DFT results

1. amorphous SrTiO3, reaction Ti-O + H2 → Ti-H + H-O of one molecule with one Ti-O bond, at one 1.8 Å bond picked as typical, with the attacked Ti bonded to 4 O, and the leaving O to 1 Ti and 4 Sr at angles of 83°, 86°, 106° and 120° to the bond: PBE0-D3(BJ) on r2SCAN+rVV10 geometries (remark: the same calculation in r2SCAN+rVV10 missed its lab check on reaction energies; a learned potential made the glass; other bonds change too; the search is unsure in glasses with a metal; reducing the cations instead may be far more favourable; the attacked bond doesn't fully break) energy of reaction from the separated gas molecule and glass, negative when energetically favored 1.20 eV
2. the reaction CH3CHCC* → CH3CCC* + H* on Co/Si-terminated CoSi2(110): rev-vdW-DF2 (remark: not checked against measurements) reaction energy for separately adsorbed reactants and products 0.00 eV